| formula | space group | system | experimental value | theory | result |
|---|---|---|---|---|---|
| InGa2AsSb2 | P3m1 | -3% biaxial strain in the (10-10) plane | - | DFT-r2SCAN | lowest zone-centre optic mode frequency (negative when imaginary) 31.94 cm-1 |
| tetragonal AuCu₂La | P4/mmm | on the lattice of LaPd2Au | - | DFT-PBEsol | lowest zone-centre optic mode frequency (negative when imaginary) -87.32 cm-1 |
| AlB2N2P | I-4m2 | - | - | DFT-r2SCAN | lowest zone-centre optic mode frequency (negative when imaginary) 283.3 cm-1; mean κ_lat (T = 300 K) 42.37 W m⁻¹ K⁻¹; phonon thermal conductivity perpendicular to the c-axis at room temperature 49.73 W m⁻¹ K⁻¹; directionally averaged lattice thermal conductivity at room temperature without isotope scattering 43.54 W m⁻¹ K⁻¹ |
| trigonal FIrS | P3m1 | at 2 GPa | - | SevenNet-l3i5+D3(BJ) (machine-learned potential) | lowest zone-centre optic mode frequency (negative when imaginary) 182.5 cm-1 |
| tetragonal Nb₈V | I4/mmm | - | - | SevenNet-0 (machine-learned potential) | lowest zone-centre optic mode frequency (negative when imaginary) 70.43 cm-1 |
| trigonal AuIn₂Pd₂ | P3m1 | - | - | PET-OMat-S (machine-learned potential) | lowest zone-centre optic mode frequency (negative when imaginary) 61.87 cm-1 |
| SrPdAuSi2 | I-4m2 | -1.2% uniaxial strain along [110] | - | DFT-PBEsol | lowest zone-centre optic mode frequency (negative when imaginary) 64.22 cm-1 |
| Cu2ZnSnSe3Te | Cm | - | - | DFT-PBEsol | lowest zone-centre optic mode frequency (negative when imaginary) 53.33 cm-1 |
| rhombohedral HIOZr | R-3m | at 8 GPa | - | r2SCAN+D3(BJ) | lowest zone-centre optic mode frequency (negative when imaginary) 69.81 cm-1 |
| orthorhombic O₄Pb₃ | Pbam | +1.5% uniaxial strain along [010] | unstrained O4Pb3 (minium, P42/mbc): refractive index 2.4 (at 589 nm) | DFT-r2SCAN | lowest zone-centre optic mode frequency (negative when imaginary) 31.22 cm-1; average ε∞ 5.878; n∞ (orientational average) 2.425 |
| cubic FeNi₇ | Fm-3m | on the lattice of FePd7 | - | MACE-MPA-0 (machine-learned potential) | lowest zone-centre optic mode frequency (negative when imaginary) 38.79 cm-1 |
| orthorhombic S₃SeZn₄ | Pmm2 | - | - | DFT-r2SCAN | lowest zone-centre optic mode frequency (negative when imaginary) 69.97 cm-1; mean κ_lat (T = 300 K) 19.68 W m⁻¹ K⁻¹; directionally averaged lattice thermal conductivity at room temperature without isotope scattering 20.82 W m⁻¹ K⁻¹ |